First-principles data

Q: What does HSE06 on r2SCAN geometries give for one Au interstitial in FSG (SiOF) with 7% F (charge +3, Fermi level at mid-gap, mean over cells' lowest sites) (remark: not checked against measurements; the glass is a bond-switching model; charge or spin leaves the guest in some cells; an electronic state is unsure; this method may prefer other sites)?
A: The E_sol vs. isolated Au atom is 9.04 eV.

Task: estimate the r2SCAN+rVV10 result for one Kr atom in amorphous phase of TiSi2O6 (at one cell's lowest site, centred 3.24 Å from the nearest atom of the undisturbed glass, closest contact Kr to O 3.35 Å) (remark: not checked against measurements; a learned potential made the glass; bonds of the glass change).
Answer: binding energy of the dissolved species in the host (free gas as zero, negative if bound) -0.33 eV and solution-energy zero-point correction ΔE_ZPE 0.01 eV

Task: estimate the DD-PBE0 on r2SCAN geometries result for an extra Y atom in silicon-rich hydrogenated amorphous silicon nitride (SiN:H) with 13% H (charge +3, Fermi level at mid-gap, mean over cells' lowest sites) (remark: not checked against measurements; the glass is a bond-switching model).
Answer: E_sol vs. isolated Y atom -2.89 eV

Task: estimate the r2SCAN+rVV10 on rescaled r2SCAN geometries result for an interstitial nitrogen atom in tetragonal iridium(IV) oxide (space group P42/mnm) (most stable site, N takes a site of O and pushes that atom out, N next to 1 O, host O displaced off the lattice sites, N taken from N2 gas) (remark: not checked against measurements).
Answer: solution energy without ZPE correction 3.90 eV and solution energy including r2SCAN zero-point energy 3.96 eV

Q: What does RPBE on r2SCAN geometries give for tungsten-site lanthanum in cubic tungsten mononitride (space group Pm-3m) (remark: not checked against measurements)?
A: The dissolution energy of La with elemental bulk La and W as reference states is 3.85 eV.

Task: estimate the r2SCAN+rVV10 on rescaled r2SCAN geometries result for the V_Ti–He complex in cubic titanium(IV) carbide (space group Fm-3m) (He next to 5 Ti and 14 C, host C displaced off the lattice sites, including the vacancy's formation, He taken from He gas, removed Ti referred to the pure element) (remark: not checked against measurements).
Answer: solution energy without ZPE correction 8.35 eV and solution energy including r2SCAN zero-point energy 8.41 eV

Q: What does PBEsol on rescaled r2SCAN geometries give for an interstitial chlorine atom in orthorhombic molybdenum mononitride (space group Pnma) (most stable site, Cl taken from HCl with release of H2) (remark: not checked against measurements; the defect's cell may have distorted, which slightly raises its energy; the small cell strains the interstitial, raising its energy)?
A: The solution energy without ZPE correction is 6.79 eV and the solution energy including r2SCAN zero-point energy is 6.81 eV.

Task: estimate the r2SCAN result for an extra Pt atom in amorphous Ta50N32O18 (relaxed from the largest voids, mean over sites) (remark: not checked against measurements; a learned potential made the glass; the glass settled further at some sites).
Answer: solution energy with bulk platinum as the reference state 0.17 eV

Q: What does PBE0-D3(BJ) on r2SCAN+rVV10 geometries give for one He atom in amorphous phase of LaAlO3 (at one cell's lowest site, centred 2.5 Å from the nearest atom of the undisturbed glass, closest contact He to O 2.53 Å) (remark: not checked against measurements; a learned potential made the glass)?
A: The binding energy of the dissolved species in the host (free gas as zero, negative if bound) is 0.20 eV.

Task: estimate the r2SCAN result for the V_Si–Cl complex in hexagonal pentatitanium trisilicide (space group P63/mcm) (Cl next to 9 Ti and 2 Si, including the vacancy's formation, Cl taken from HCl with release of H2, removed Si referred to the pure element) (remark: not checked against measurements).
Answer: solution energy without ZPE correction 2.35 eV and ZPE-corrected solution energy 2.34 eV

Q: What does PBEsol on rescaled r2SCAN geometries give for the V_C–F complex in hexagonal molybdenum monocarbide (space group P-6m2) (F next to 6 Mo and 8 C, including the vacancy's formation, F taken from F2 gas, removed C referred to the pure element) (remark: not checked against measurements)?
A: The solution energy without ZPE correction is -0.23 eV and the solution energy including r2SCAN zero-point energy is -0.20 eV.

Task: estimate the DD-PBE0 on r2SCAN geometries result for one excess Ni atom in organosilicate low-k dielectric (SiCOH) with 1/4 of bridges as CH2 (charge 0, mean over cells' lowest sites) (remark: not checked against measurements; the glass is a bond-switching model).
Answer: E_sol vs. isolated Ni atom 0.06 eV

Task: estimate the r2SCAN+rVV10 on r2SCAN geometries result for zinc interstitial in amorphous La2Si2O7 (charge +1, Fermi level at mid-gap, mean over cells' lowest sites) (remark: not checked against measurements; a learned potential made the glass; charge or spin leaves the guest in some cells).
Answer: solution energy with bulk zinc as the reference state 0.65 eV and E_sol vs. isolated Zn atom -1.03 eV

Task: estimate the r2SCAN result for the V_Pt–I complex in cubic platinum dialuminide (space group Fm-3m) (I next to 8 Al, including the vacancy's formation, I taken from HI with release of H2, removed Pt referred to the pure element) (remark: not checked against measurements).
Answer: solution energy without ZPE correction 3.50 eV and ZPE-corrected solution energy 3.51 eV

Task: estimate the RPBE on r2SCAN geometries result for silicon-site rhenium in orthorhombic titanium disilicide (space group Fddd) (rich limits set by the pure elements or spontaneous vacancies, ignoring other compounds) (remark: not checked against measurements).
Answer: Re impurity formation energy in the Ti-rich limit, referenced to bulk Re 0.84 eV and Re impurity formation energy in the Si-rich limit, referenced to bulk Re 1.62 eV

Q: What does rev-vdW-DF2 on r2SCAN+rVV10 geometries give for one triplet O2 molecule in amorphous phase of GeS2 (at one cell's lowest site, centred 3.28 Å from the nearest atom of the undisturbed glass, closest contact O to S 3.15 Å) (remark: not checked against measurements; a learned potential made the glass; the search can miss sites where the gas takes an electron or reacts)?
A: The binding energy of the dissolved species in the host (free gas as zero, negative if bound) is -0.23 eV.

Task: estimate the PBEsol on r2SCAN geometries result for palladium interstitial in amorphous Ti42Si8N50 (relaxed from the largest voids, mean over sites) (remark: not checked against measurements; a learned potential made the glass; an estimate, as the glass settled further at some sites; the glass settled further at some sites).
Answer: solution energy with bulk palladium as the reference state -0.24 eV

Q: What does PBEsol on rescaled r2SCAN geometries give for the V_Zr–C complex in hexagonal zirconium boride (space group P6/mmm) (C next to 3 B, host B displaced off the lattice sites, including the vacancy's formation, C taken from diamond, removed Zr referred to the pure element) (remark: not checked against measurements)?
A: The solution energy without ZPE correction is 8.50 eV.

Q: What does optB86b-vdW on r2SCAN geometries give for hafnium-site cadmium in cubic hafnium(III) nitride (space group Fm-3m) (rich limits set by the pure elements or spontaneous vacancies, ignoring other compounds) (remark: not checked against measurements)?
A: The Cd impurity formation energy in the Hf-rich limit, referenced to bulk Cd is 4.28 eV and the Cd impurity formation energy in the N-rich limit, referenced to bulk Cd is 2.62 eV.

Task: estimate the PBEsol on r2SCAN geometries result for ruthenium interstitial in amorphous CaMgSi2O6 (charge +2, Fermi level at mid-gap, mean over cells' lowest sites) (remark: not checked against measurements; a learned potential made the glass).
Answer: solution energy with bulk ruthenium as the reference state 3.56 eV and E_sol vs. isolated Ru atom -4.21 eV

Q: What does HSE06 on r2SCAN geometries give for cobalt interstitial in amorphous Ta3N5 (charge +2, Fermi level at mid-gap, mean over cells' lowest sites) (remark: not checked against measurements; a learned potential made the glass; the glass settled further in some cells)?
A: The E_sol vs. isolated Co atom is -5.06 eV.

Q: What does r2SCAN give for Mo on W's site in W (space group Pm-3n) (the lowest of the inequivalent sites) (remark: not checked against measurements)?
A: The E_sol(Mo) vs. bulk Mo is 0.08 eV.

Q: What does PBEsol on r2SCAN geometries give for an extra Ru atom in amorphous Sc2O3 (charge +3, Fermi level at mid-gap, mean over cells' lowest sites) (remark: not checked against measurements; a learned potential made the glass)?
A: The solution energy with bulk ruthenium as the reference state is 3.03 eV and the E_sol vs. isolated Ru atom is -4.73 eV.

Task: estimate the r2SCAN result for an interstitial manganese atom in orthorhombic zirconium disilicide (space group Cmcm) (remark: not checked against measurements).
Answer: E_sol(Mn) vs. bulk Mn -0.26 eV